Computed values

| formula | space group | case | experiment | method | calculated energy gap [eV] |
|---|---|---|---|---|---|
| GaB4As3PSb | P1 | - | - | r2SCAN0 | 2.28 |
| MnCl3 | R-3 | - | - | PBEsol+DMFT | 0.00 |
| Pb5H10N2Te2 | C2/c | at 6 GPa | - | TPSSh | 1.43 |
| rhombohedral LaFeO3 | R-3c | - | - | LDA | 0.00 |
| HgAlBr4 | P-1 | - | - | TASK | 3.29 |
| SrCu2Se2 | C2/c | - | - | GGA-PBEsol | 0.63 |
| PuAsTe | P4/nmm | - | - | GGA-PBEsol | 0.00 |
| rock salt InP | - | -1.5% biaxial strain in the (001) plane, other dimensions held | unstrained InP (F-43m): band gap 1.3 eV (300 K) | MS2 | 0.00 |
| C23H25NO4 | P-1 | at 2 GPa | - | optB88-vdW | 1.80 |
| GdSn | Pm-3m | - | - | r²SCAN | 0.00 |
| InAl3N3As | P3m1 | - | - | SCAN+rVV10 | 0.00 |
| EuCuSF | P4/nmm | - | - | GGA-PBEsol | 0.00 |